{"compound": "Al3CoRh2", "space_group": "P4/mmm, tetragonal", "method": "DFT-r2SCAN", "remark": "without LO-TO splitting", "ω_max(Γ) [cm-1]": 424}